Calculated properties

crystal, space group, functional, excess of the least direct gap over the band gap by HSE06 with spin-orbit coupling [eV], narrowing of HSE06's band gap by spin-orbit coupling [eV]
TeSe, P1, HSE06 with spin-orbit coupling, 0.05, 0.16
ordered InAs0.75P0.25, P-43m, HSE06 with spin-orbit coupling, 0.00, 0.11
InSc3S6, Fdd2, HSE06 with spin-orbit coupling, 0.00, 0.02
Ba3Al2P4, Pnma, HSE06 with spin-orbit coupling, 0.00, 0.00
In2Ba3Sb4, Pnnm, HSE06 with spin-orbit coupling, 0.00, 0.20
chalcopyrite CdSnP2, I-42d, HSE06 with spin-orbit coupling, 0.00, 0.01
Pb3CaTe4, R-3m, HSE06 with spin-orbit coupling, 0.00, 0.94
magnesium antimonide, P-3m1, HSE06 with spin-orbit coupling, 1.20, 0.13
pavonite (Bi3AgS5), -, HSE06 with spin-orbit coupling, 0.03, 0.48
Cd3O6S, P-1, HSE06 with spin-orbit coupling, 0.13, 0.00
Ag2TiTe3, C2/m, HSE06 with spin-orbit coupling, 0.22, 0.04
calcium metavanadate, C2/m, HSE06 with spin-orbit coupling, 0.02, 0.00
Ba2BiInS5, Cmc21, HSE06 with spin-orbit coupling, 0.44, 0.22
luzonite-type In0.75Ga0.25As, P-43m, HSE06 with spin-orbit coupling, 0.00, 0.13
GaInMg3O6, R3m, HSE06 with spin-orbit coupling, 0.09, 0.00
SbAsTe3, C2/m, HSE06 with spin-orbit coupling, 0.27, 0.19